Crystal & Space group & Functional & Remark & ΔE for Gd(s) release [eV per atom] \\
\hline
GdPd3B & Pm-3m & r2SCAN & the crystal is unstable & 1.44 \\